an O vacancy with added H near the interface of SiO2 on Si(001) (model 2), 0.8 Å into the Si from interface 1 / HISS (remark: one site in one model; not checked against measurements) / H detachment energy to a free atom (electron chemical potential at the Si valence band top, positive if bound) 2.34 eV
N dangling bond (backed by three Ga) with added H near the interface of Si3N4 on the polar faces of Al0.25Ga0.75N, depth 1.0 Å in the Al0.25Ga0.75N, N-polar (000-1) face against Si3N4, interface 2 / DFT-HSE06 (remark: one site in one model; a lower structure may be missing; not checked against measurements) / detachment energy of hydrogen as a free atom, with the charge state staying at 0 4.73 eV / binding energy relative to an isolated H atom (positive if bound) with the Fermi level at the valence band maximum of Al0.25Ga0.75N 4.73 eV / H removal energy referenced to the free atom at EF = (Ec + Ev)/2 of Al0.25Ga0.75N (positive if bound) 4.46 eV / H binding energy relative to the gas-phase atom (positive when bound, electron chemical potential at the Al0.25Ga0.75N CBM) 2.60 eV
substitutional N on an O site with added H near the amorphous HfO2/amorphous InGaZn4O7 interface, z = 6.7 Å into amorphous InGaZn4O7, with z = 0 at interface 1 / DFT-r2SCAN (remark: one site in one model; includes a wider rearrangement of the stack; not checked against measurements) / energy gain on capture of a free H atom (positive if bound), Fermi level at the centre of the a-InGaZn4O7 gap 4.19 eV
W on Ga's site with added H near the interface of amorphous Al2O3 on amorphous InGa3Zn2O8, 6.3 Å into the amorphous InGa3Zn2O8 from interface 1 / DFT-r2SCAN (remark: one site in one model; includes a wider rearrangement of the stack; an unsure charge correction; not checked against measurements) / detachment energy of hydrogen as a free atom, with the charge state staying at +3 3.89 eV / binding energy of H relative to a free H atom (positive if bound), Fermi level at the VBM of amorphous InGa3Zn2O8 5.60 eV / energy gain on capture of a free H atom (positive if bound), Fermi level at the centre of the a-InGa3Zn2O8 gap 4.75 eV / energy gain on capture of a free H atom (positive if bound), Fermi level at the a-InGa3Zn2O8 conduction band minimum 3.59 eV
Si dangling bond (backed by two N and one O) with added H near the interface of Si2N2O on Si(001), z = 3.5 Å into amorphous Si2N2O, with z = 0 at interface 1 / DFT-r2SCAN (remark: one site in one model; a lower structure may be missing; not checked against measurements) / detachment energy of hydrogen as a free atom, with the charge state staying at 0 4.09 eV / H detachment energy to a free atom (electron chemical potential at the Si valence band top, positive if bound) 4.09 eV / binding energy relative to an isolated H atom with the Fermi level at Si midgap (positive = bound) 4.09 eV / energy gained on binding a free hydrogen atom when the Fermi level lies at the conduction band minimum of silicon 4.09 eV
nitrogen dangling bond (two silicon neighbors) with added hydrogen close to the interface between Si3N4 and (001) silicon, z = 0.4 Å into amorphous Si3N4, with z = 0 at interface 1 / HISS (remark: one site in one model; the defect moves or rebonds away from this site; a lower structure may be missing; not checked against measurements) / detachment energy of hydrogen as a free atom, with the charge state staying at 0 3.32 eV / H detachment energy to a free atom (electron chemical potential at the Si valence band top, positive if bound) 2.86 eV / binding energy relative to an isolated H atom with the Fermi level at Si midgap (positive = bound) 3.32 eV / energy gained on binding a free hydrogen atom when the Fermi level lies at the conduction band minimum of silicon 2.77 eV
O vacancy with added H near the amorphous HfO2/amorphous In3GaZn2O8 interface, z = 0.5 Å into amorphous In3GaZn2O8, with z = 0 at interface 1 / DFT-HSE06 (remark: one site in one model; the passivant doesn't stay bonded at the defect; not checked against measurements) / detachment energy of hydrogen as a free atom, with the charge state staying at +1 3.82 eV / energy gain on capture of a free H atom (positive if bound), Fermi level at the a-In3GaZn2O8 conduction band minimum 2.71 eV
O vacancy with added H near the amorphous SiO2/amorphous InGaZnO4 interface, z = 0.3 Å into amorphous SiO2, with z = 0 at interface 1 / DFT-r2SCAN (remark: one site in one model; a nearby site is lower; a lower state of another sort isn't counted; the passivant doesn't stay bonded at the defect; its depth differs with its charge; not checked against measurements) / binding energy of H relative to a free H atom (positive if bound), Fermi level at the VBM of amorphous InGaZnO4 4.22 eV / energy gain on capture of a free H atom (positive if bound), Fermi level at the centre of the a-InGaZnO4 gap 3.46 eV
Mg on In's site with added H near the interface of amorphous Al2O3 on amorphous In3GaZn2O8, 2.4 Å into the amorphous In3GaZn2O8 from interface 1 / HISS (remark: one site in one model; not checked against measurements) / detachment energy of hydrogen as a free atom, with the charge state staying at 0 5.28 eV / energy gain on capture of a free H atom (positive if bound), Fermi level at the a-In3GaZn2O8 conduction band minimum 3.53 eV
O vacancy with added H near the amorphous HfO2/amorphous In2O3 interface, z = 1.0 Å into amorphous HfO2, with z = 0 at interface 1 / DFT-HSE06 (remark: one site in one model; a lower structure may be missing; the passivant doesn't stay bonded at the defect; a nearby site is lower; a lower state of another sort isn't counted; its depth differs with its charge; not checked against measurements) / binding energy of H relative to a free H atom (positive if bound), Fermi level at the VBM of amorphous In2O3 5.35 eV / energy gain on capture of a free H atom (positive if bound), Fermi level at the centre of the a-In2O3 gap 4.33 eV / energy gain on capture of a free H atom (positive if bound), Fermi level at the a-In2O3 conduction band minimum 3.32 eV
substitutional N on an O site with added H near the amorphous Al2O3/amorphous InGaZnO4 interface, z = 2.5 Å into amorphous InGaZnO4, with z = 0 at interface 1 / HISS (remark: one site in one model; includes a wider rearrangement of the stack; not checked against measurements) / detachment energy of hydrogen as a free atom, with the charge state staying at +1 3.67 eV
an O vacancy with added H near the interface of amorphous Al2O3 on bixbyite In2O3(001), 4.7 Å into the bixbyite In2O3 from interface 1 / DFT-HSE06 (remark: one site in one model; the passivant doesn't stay bonded at the defect; not checked against measurements) / detachment energy of hydrogen as a free atom, with the charge state staying at +2 1.77 eV
an As dangling bond (backed by one As, one Ga and one In) with added H near the interface of Al2O3 on As-terminated In0.5Ga0.5As(001), 0.9 Å into the In0.5Ga0.5As from interface 1, the upper As-terminated (001) face of In0.5Ga0.5As against Al2O3 / DFT-HSE06 (remark: one site in one model; a lower structure may be missing; not checked against measurements) / H removal energy referenced to the free atom at EF = (Ec + Ev)/2 of In0.5Ga0.5As (positive if bound) 2.73 eV / H binding energy relative to the gas-phase atom (positive when bound, electron chemical potential at the In0.5Ga0.5As CBM) 2.47 eV
Cl on S's site with added H near the interface of amorphous HfO2 on monolayer MoS2, 1.3 Å into the monolayer MoS2 from interface 1 / HISS (remark: one site in one model; includes a wider rearrangement of the stack; not checked against measurements) / detachment energy of hydrogen as a free atom, with the charge state staying at 0 3.23 eV / detachment energy of hydrogen as a free atom, with the charge state staying at -1 2.93 eV
trivalent silicon defect (bonded to two Si and one O) capped with H near the (001) Si/Al2O3 interface, distance from interface 2 0.6 Å, within Si, underside (001) face adjoining Al2O3 / DFT-HSE06 (remark: one site in one model; a lower structure may be missing; this method missed its lab check) / detachment energy of hydrogen as a free atom, with the charge state staying at 0 3.49 eV / H detachment energy to a free atom (electron chemical potential at the Si valence band top, positive if bound) 3.18 eV / binding energy relative to an isolated H atom with the Fermi level at Si midgap (positive = bound) 3.43 eV / energy gained on binding a free hydrogen atom when the Fermi level lies at the conduction band minimum of silicon 2.87 eV
Ge dangling bond (backed by three Ge) with added H near the interface of nitrided GeO2 on Ge(001), 0.9 angstroms inside the germanium from interface 2 / DFT-HSE06 (remark: one site in one model; a lower structure may be missing; not checked against measurements) / detachment energy of hydrogen as a free atom, with the charge state staying at 0 2.88 eV / H detachment energy to a free atom (electron chemical potential at the Ge valence band top, positive if bound) 2.88 eV / binding energy relative to an isolated H atom with the Fermi level at Ge midgap (positive = bound) 2.61 eV / energy gained on binding a free hydrogen atom when the Fermi level lies at the conduction band minimum of germanium 2.28 eV
an O vacancy with added H near the interface of amorphous Al2O3 on amorphous InGaZn4O7, 0.1 Å into the amorphous Al2O3 from interface 1 / DFT-r2SCAN (remark: one site in one model; not checked against measurements) / detachment energy of hydrogen as a free atom, with the charge state staying at +1 3.53 eV
near-interface H-decorated C_Si defect in the polar-face SiO2/4H-SiC stack, 0.8 Å inside 4H-SiC from interface 1, SiO2/4H-SiC on the (0001) Si face / HISS (remark: one site in one model; includes a wider rearrangement of the stack; the passivant doesn't stay bonded at the defect; its depth differs with its charge; not checked against measurements) / detachment energy of hydrogen as a free atom, with the charge state staying at +2 2.28 eV / energy gained on binding a free H atom with the Fermi level at the top of the 4H-SiC valence band 3.26 eV
missing gallium atom with added H near the interface of amorphous HfO2 on amorphous InGa3Zn2O8, z = 3.0 Å into amorphous InGa3Zn2O8, with z = 0 at interface 1 / DFT-HSE06 (remark: one site in one model; the defect moves or rebonds away from this site; includes a wider rearrangement of the stack; the passivant doesn't stay bonded at the defect; its depth differs with its charge; not checked against measurements) / detachment energy of hydrogen as a free atom, with the charge state staying at +1 5.12 eV
an O vacancy with added H near the interface of orthorhombic Hf0.5Zr0.5O2(100) on amorphous SiO2, 0.7 Å into the orthorhombic Hf0.5Zr0.5O2 from interface 1 / DFT-r2SCAN (remark: one site in one model; the passivant doesn't stay bonded at the defect; includes a wider rearrangement of the stack; its depth differs with its charge; not checked against measurements) / binding energy (positive if bound) relative to a free H atom (Fermi level at the VBM of orthorhombic Hf0.5Zr0.5O2) 5.43 eV / binding energy (positive if bound) relative to a free H atom (Fermi level at mid-gap of orthorhombic Hf0.5Zr0.5O2) 3.20 eV
an O dangling bond (backed by two Hf) with added H near the interface of amorphous HfO2 on monolayer WSe2, 1.4 Å into the amorphous HfO2 from interface 2 / HSE06+D3(BJ) (remark: one site in one model; a lower structure may be missing; not checked against measurements) / detachment energy of hydrogen as a free atom, with the charge state staying at 0 5.40 eV / binding energy (positive if bound) relative to a free H atom (Fermi level at the VBM of monolayer WSe2) 4.24 eV / binding energy (positive if bound) relative to a free H atom (Fermi level at mid-gap of monolayer WSe2) 3.37 eV / binding energy (positive if bound) relative to a free H atom (Fermi level at the CBM of monolayer WSe2) 2.49 eV
Si dangling bond (backed by three N) with added H near the interface of SiO2 on Si3N4 (model 2), z = 2.3 Å into amorphous Si3N4, with z = 0 at interface 1 / DFT-HSE06 (remark: one site in one model; a lower structure may be missing; not checked against measurements) / detachment energy of hydrogen as a free atom, with the charge state staying at 0 4.05 eV / binding energy of H relative to a free H atom (positive if bound), Fermi level at the VBM of amorphous Si3N4 2.66 eV / energy gain on capture of a free H atom (positive if bound), Fermi level at the centre of the a-Si3N4 gap 4.05 eV / energy gain on capture of a free H atom (positive if bound), Fermi level at the a-Si3N4 conduction band minimum 2.29 eV
O vacancy with added H near the interface of amorphous Al2O3 on β-Ga2O3(-201), 1.1 Å into the β-Ga2O3 from interface 1 / HISS (remark: one site in one model; the passivant doesn't stay bonded at the defect; its depth differs with its charge; not checked against measurements) / binding energy (positive if bound) relative to a free H atom (Fermi level at the VBM of β-Ga2O3) 6.11 eV / binding energy (positive if bound) relative to a free H atom (Fermi level at mid-gap of β-Ga2O3) 3.43 eV
O vacancy with added H near the amorphous Al2O3/amorphous SiO2 interface, z = 0.6 Å into amorphous Al2O3, with z = 0 at interface 1 / HISS (remark: one site in one model; not checked against measurements) / detachment energy of hydrogen as a free atom, with the charge state staying at 0 1.29 eV
Si dangling bond (backed by two Si and one Ge) with added H near the interface of HfO2/SiO2 on Si0.75Ge0.25(001) strained to Si, 0.5 Å deep in Si0.75Ge0.25, from interface 1 at its top (001) face bordering SiO2 / DFT-HSE06 (remark: one site in one model; a lower structure may be missing; this method missed its lab check) / detachment energy of hydrogen as a free atom, with the charge state staying at 0 3.46 eV / binding energy relative to an isolated H atom (positive if bound) with the Fermi level at the valence band maximum of Si0.75Ge0.25 3.46 eV / H removal energy referenced to the free atom at EF = (Ec + Ev)/2 of Si0.75Ge0.25 (positive if bound) 3.46 eV / H binding energy relative to the gas-phase atom (positive when bound, electron chemical potential at the Si0.75Ge0.25 CBM) 3.12 eV
trivalent germanium defect (bonded to two Ge and one O) capped with H near the (001) Ge/HfO2 interface, distance from interface 2 0.3 Å, within Ge, underside (001) face adjoining HfO2 / HISS (remark: one site in one model; a lower structure may be missing; not checked against measurements) / detachment energy of hydrogen as a free atom, with the charge state staying at 0 3.16 eV / H detachment energy to a free atom (electron chemical potential at the Ge valence band top, positive if bound) 3.16 eV / binding energy relative to an isolated H atom with the Fermi level at Ge midgap (positive = bound) 2.97 eV / energy gained on binding a free hydrogen atom when the Fermi level lies at the conduction band minimum of germanium 2.51 eV